Computed values

## Br₆InNa₃Rb₂ in C2/m
r2SCAN+rVV10 results
Vzz(Rb): -3.17 ×10²¹ V/m²
EFG asymmetry parameter η at the Rb site: 0.15
abs(CQ) for Rb: 10.2 MHz
highest Rb NQR frequency: 5.14 MHz
Vzz(In): -1.77 ×10²¹ V/m²
EFG asymmetry parameter η at the In site: 0.03

## InO₁₄P₄Sb in Pna2₁
r2SCAN results
Vzz(In): -4.15 ×10²¹ V/m²
EFG asymmetry parameter η at the In site: 0.77
abs(CQ) for In: 77.4 MHz
highest In NQR frequency: 12.3 MHz
Vzz(Sb): 3.47 ×10²¹ V/m²
EFG asymmetry parameter η at the Sb site: 0.29

## CaPt₄Sb₂ in P4₂/mnm
r2SCAN results
Vzz(Ca): -1.01 ×10²¹ V/m²
EFG asymmetry parameter η at the Ca site: 0.53
abs(CQ) for Ca: 0.995 MHz
highest Ca NQR frequency: 0.207 MHz
Vzz(Sb): 3.84 ×10²¹ V/m²
EFG asymmetry parameter η at the Sb site: 0.04

## NH4KI2 in I41/amd
r2SCAN results
Vzz(I): 1.45 ×10²¹ V/m²
EFG asymmetry parameter η at the I site: 0.25
abs(CQ) for I: 24.1 MHz
highest I NQR frequency: 7.15 MHz

## Fe₂Nb in Fd3̄m
r2SCAN results
Vzz(Nb): 0.00 ×10²¹ V/m²
Vzz(Fe): -4.10 ×10²¹ V/m²
EFG asymmetry parameter η at the Fe site: 0.00

## Ga₂PtRh₂ in P3̄m1
r2SCAN results
Vzz(Rh): -0.83 ×10²¹ V/m²
EFG asymmetry parameter η at the Rh site: 0.00
Vzz(Ga): 1.58 ×10²¹ V/m²
EFG asymmetry parameter η at the Ga site: 0.00
abs(CQ) for Ga: 6.52 MHz
highest Ga NQR frequency: 3.26 MHz

## Sr2SeS in R-3m
r2SCAN+rVV10 results
Vzz(S): -0.52 ×10²¹ V/m²
EFG asymmetry parameter η at the S site: 0.00
abs(CQ) for S: 0.869 MHz
highest S NQR frequency: 0.435 MHz

## Cu₂F₈TlZr in C2/m
r2SCAN+U results
Vzz(Zr): -2.80 ×10²¹ V/m²
EFG asymmetry parameter η at the Zr site: 0.01
abs(CQ) for Zr: 11.9 MHz
highest Zr NQR frequency: 3.57 MHz

## CNbSnTi in P6₃mc
r2SCAN results
Vzz(Ti): 2.01 ×10²¹ V/m²
EFG asymmetry parameter η at the Ti site: 0.00
abs(CQ) for Ti: 12.0 MHz
highest Ti NQR frequency: 2.58 MHz
Vzz(Nb): 2.49 ×10²¹ V/m²
EFG asymmetry parameter η at the Nb site: 0.00

## CaF₆Mn₂ in P4₂/mnm
r2SCAN+U results
Vzz(Ca): 2.57 ×10²¹ V/m²
EFG asymmetry parameter η at the Ca site: 0.14
abs(CQ) for Ca: 2.53 MHz
highest Ca NQR frequency: 0.542 MHz
Vzz(Mn): 2.51 ×10²¹ V/m²
EFG asymmetry parameter η at the Mn site: 0.21

## B₄Rh₄Tb in P4₂/nmc
r2SCAN results
Vzz(Rh): -3.03 ×10²¹ V/m²
EFG asymmetry parameter η at the Rh site: 0.55
Vzz(B): -0.42 ×10²¹ V/m²
EFG asymmetry parameter η at the B site: 0.50
abs(CQ) for B: 0.412 MHz
highest B NQR frequency: 0.215 MHz

## F₆GaHgRb in P312
r2SCAN results
Vzz(Rb): -2.58 ×10²¹ V/m²
EFG asymmetry parameter η at the Rb site: 0.00
abs(CQ) for Rb: 8.32 MHz
highest Rb NQR frequency: 4.16 MHz
Vzz(Ga): 0.44 ×10²¹ V/m²
EFG asymmetry parameter η at the Ga site: 0.00

## Hg₂Rh in P4/mmm
r2SCAN results
Vzz(Rh): -5.92 ×10²¹ V/m²
EFG asymmetry parameter η at the Rh site: 0.00

## Ti3Pt3Al2 in P63/mcm
r2SCAN results
Vzz(Ti): -1.57 ×10²¹ V/m²
EFG asymmetry parameter η at the Ti site: 0.13
abs(CQ) for Ti: 9.38 MHz
highest Ti NQR frequency: 2.01 MHz
Vzz(Al): -0.36 ×10²¹ V/m²
EFG asymmetry parameter η at the Al site: 0.00

## Ga₂LaNi₂ in Fddd
r2SCAN results
Vzz(La): -4.50 ×10²¹ V/m²
EFG asymmetry parameter η at the La site: 0.91
abs(CQ) for La: 22.4 MHz
highest La NQR frequency: 4.37 MHz
Vzz(Ni): 4.16 ×10²¹ V/m²
EFG asymmetry parameter η at the Ni site: 0.90

## Au₆SnZn in C2/m
r2SCAN results
Vzz(Zn): -6.57 ×10²¹ V/m²
EFG asymmetry parameter η at the Zn site: 0.21
abs(CQ) for Zn: 19.4 MHz
highest Zn NQR frequency: 5.77 MHz
Vzz(Sn): -6.37 ×10²¹ V/m²
EFG asymmetry parameter η at the Sn site: 0.06